First-principles data

ScAlN₂ (space group P4mm) by r²SCAN -> formation energy -1.68 eV/atom
Ca₂MgSe₃ (space group Immm) by r²SCAN -> volume 24.3 Å³/atom